rhombohedral lithium gallium sulfide (R3m), (11-20) slab, 3.6 Å film by HSE06@PBE => theoretical bandgap energy 4.3 eV [measured: bulk LiGaS2 (Pna21): band gap 4.15 eV]
monoclinic Na2K2H4Se3S (Cm) by PBE0+D3(BJ) => theoretical bandgap energy 4.2 eV
trigonal rubidium lithium rhodium chloride Rb2LiRhCl6 (P-3m1), (10-10) slab, 6.0 Å film by GGA-PBEsol => theoretical bandgap energy 1.7 eV
hexagonal intermetallic ZrTi2 (P-6m2) by r²SCAN => theoretical bandgap energy 0.0 eV
Zn2STe (P-4m2) by PBE+D4 => theoretical bandgap energy 0.9 eV [measured: ZnS0.5Te0.5 (alloy): band gap 2.36 eV]
orthorhombic ordered Hf0.25Zr0.75O2 (Immm) by GGA-PBEsol => theoretical bandgap energy 3.5 eV
2H-tantalum(IV) sulfide, 2D form, 1 layer by r²SCAN => theoretical bandgap energy 0.0 eV
trigonal zinc diiodide (P-3m1) by rev-vdW-DF2 => theoretical bandgap energy 1.8 eV [measured: ZnI2 (I41/acd): band gap 4.75 eV]
cristobalite-like germanium diselenide (I-42d) by r²SCAN => theoretical bandgap energy 1.7 eV [measured: GeSe2 (amorphous): optical gap 2.2 eV (optical absorption)]
TiCoCuAl (P4mm), (110) surface, 5.9 Å film by GGA-PBEsol => theoretical bandgap energy 0.0 eV
ilmenite-type zinc metasilicate (R-3) by PBE0@PBE => theoretical bandgap energy 6.6 eV
vacancy-ordered double perovskite rubidium hexabromostannate by r²SCAN => theoretical bandgap energy 1.7 eV
corundum-type indium(III) oxide (R-3c) by WC => theoretical bandgap energy 1.1 eV [measured: optical gap 3.7 eV (corundum (α))]
trigonal ordered Sn0.5Si0.5C (P3m1), (11-20) slab, 8.4 Å film by PBE0@PBE => theoretical bandgap energy 1.7 eV
cubic intermetallic MgTiAgTl (F-43m), (110) slab, 12.0 Å film by RPBE => theoretical bandgap energy 0.0 eV
HfSeTe, sheet by LAK => theoretical bandgap energy 0.2 eV